First-principles data

Calculations on the reaction Ir(CH2CHCH2)(CO)3* → Ir(CH2CHCH2)(CO)2* + CO* on Ir(111) precovered with 3.1 CH2CHCH2 per nm² (1.61 nm² cell) with rev-vdW-DF2 yield a length of the breaking Ir-O bond in the transition state of 2.72 angstrom, an imaginary frequency of the transition state (magnitude, rigid slab) of 57 cm-1, a Bader charge on the adsorbate in the transition state (net) of -0.72 e and a ΔE_ZPE‡ for the forward reaction of -0.05 eV.